According to RPBE, Ti3AlN in Pm-3m (uniaxial strain ε = -1.5% along [110]) has a V/N of 14.3 A^3/atom. At the MACE-MPA-0 (machine-learned potential) level, rhombohedral Al4C3 (uniaxial strain ε = +2% along [0001]) shows a strain energy per atom of 3.784 meV per atom and a σ_uniaxial (tensile > 0) of 5.083 GPa. According to WC, CdCuO2 in R3m (uniaxial strain ε = +0.5% along [0001]) has an electronic density of states near the Fermi level (within about 0.2 eV) of 0.751 states/eV per atom, a mean Fermi velocity ⟨v_F⟩ of 2.068 10⁵ m/s, a max. atomic spin moment m_s of 0.001 Bohr magnetons, a strain energy per atom of 0.069 meV per atom and a σ_uniaxial (tensile > 0) of 0.554 GPa. At the EAM (force field) level, 2H-Au (remark: without LO-TO splitting) shows a maximum zone-center phonon frequency (no LO-TO splitting) of 117 1/cm.